DFT results

## c-BAs, S dopant on an As site, q = +1, no scattering by free electrons or holes
PBEsol (partly with r2SCAN force constants) + T-matrix and Boltzmann transport results
remark: the same calculation in r2SCAN missed its lab check on dopants that give free carriers
threshold defect concentration (lowering the lattice thermal conductivity at 300 K by 10%): 1.2e+18 cm⁻³
threshold defect concentration (lowering the lattice thermal conductivity at 300 K by 50%): 1.4e+19 cm⁻³